Calculated properties

Formula & Space group & System & Method & Remark & Result & experiment \\
\hline
Ti2CN & P4/mmm & Si substituting for C, 1 in 8 & PBEsol & - & substitution energy 4.0 eV & - \\
In$_2$Fe$_2$CSe & P4mm & sulfur dopant on a selenium site (S$_{\mathrm{Se}}$), on 1 of 4 sublattice sites & PET-OMat-S (machine-learned potential) & - & substitution energy -0.3 eV & - \\
3R-NbS$_2$ & R3m & isolated sheet, 5-layer-thick film & optB88-vdW & - & DOS within ~0.2 eV of E$_F$ 0.970 states/eV per atom & - \\
hexagonal diamond (C) & - & (10-11)-oriented surface, slab thickness 12.5 Å, H-passivated & PBE+D3 & doubtful: it includes the strain energy of another functional's geometry & surface formation energy with respect to the bulk and H$_2$ molecules -0.886 J m-2 & - \\
BaSr$_3$F$_8$ & C2/m & scandium dopant on a strontium site (Sc$_{\mathrm{Sr}}$) (site 1 of 2), 16.7% Sc doping & r2SCAN & - & theoretical largest energy gap near the Fermi level 7.124 eV; theoretical energy gap between occupied and unoccupied states 0.000 eV & - \\
YScInAlO$_6$ & R3 & - & SCAN & - & mixing energy relative to Sc$_2$InAlO$_6$ and Y$_2$InAlO$_6$ in the R3 structure 20.48 meV/atom & - \\
W$_2$MoN$_3$ & P-6m2 & neutral nitrogen vacancy (V$_{\mathrm{N}}$) (next to 3 Mo and 3 W), 24-atom cell, μ$_i$ = μ$_i$(pure element) & SevenNet-0 (machine-learned potential) & - & formation energy 1.2 eV & - \\
W$_2$Mo & Cmmm & (100)-oriented surface, 9.0-Å-thick slab & PBEsol & doubtful & DOS within ~0.2 eV of E$_F$ 0.877 states/eV per atom & - \\
FePt$_2$Ni & Pmmm & (110)-oriented surface, 8.6-Å-thick slab & PBEsol & - & surface energy per unit area 2.0 J m-2 & - \\
NaLiTaNbO$_6$ & R3 & - & rSCAN & doubtful: it includes the strain energy of another functional's geometry & ΔE$_f$ -2.8 eV per atom & - \\
WHfSe$_4$ & Cm & isolated sheet, 1L & r²SCAN+D3(BJ) & - & workfunction 5.8 eV & - \\
Ga$_3$PAsSb & P3m1 & (11-20)-oriented surface, 4.0-Å-thick slab & LDA & - & IP 5.4 eV & - \\
MoN & P6$_3$/mmc & - & PBEsol & - & ΔE$_f$ -0.6 eV per atom & MoN (phase not stated): formation enthalpy -70 kJ/mol \\
Nb2CS2 & - & N substituting for C in a sheet, 25% N & r2SCAN & - & DOS within ~0.4 eV of E$_F$ 0.245 states/eV per atom & - \\
In4P3As & P1 & Pb substituting for In (site 1 of 4), 1 in 16 & PBE+rVV10L & - & theoretical energy gap between occupied and unoccupied states 0.000 eV & - \\
AlAs & - & (110)-oriented surface, 6.1-Å-thick slab & PBE0@PBE & - & E$_{vac}$ − E$_{CBM}$ 4.6 eV & AlAs (F-43m): electron affinity 3.5 eV (300 K) \\